Calculated properties

[r²SCAN + Landauer transport] Ta at the Σ11 (113)[1-10] symmetric tilt grain boundary in fcc Cu, substituting for Cu, 1.18 solute atoms per nm² (remark: this method missed its lab check on pure metals' clean boundaries; may not be converged): RA_doped − RA_clean = 0.292 fΩ m², resistance–area product (RA) = 0.357 fΩ m², average reflection probability R = 28.8 %, Landauer G/A = 0.8076 ×10¹⁵ S/m²